First-principles data

At the PBEsol on r2SCAN geometries level, Mg impurity in intermetallic RuTi in Pm-3m (element-rich limits at μi = μi(pure element) or where a vacancy formation energy reaches zero, other compounds neglected) (remark: the same calculation in r2SCAN missed its lab check; this route is in doubt) shows an equilibrium activation energy Q for diffusion via Ru vacancies in the Ru-rich limit, measured from its lowest-energy site of 9.50 eV and an activation energy for Ru-vacancy-mediated diffusion at equilibrium under Ti-rich conditions, referenced to the most stable site of 5.30 eV.